| Formula | Symmetry | Case | Theory | E_vac − E_CBM [eV] |
|---|---|---|---|---|
| NH4At | P-43m | (110) surface, 6.2 Å film | HSE | 2.21 |
| CdSnS2(11-20) surface | No. 186 | 10.2-Å-thick slab | mBEEF | 3.83 |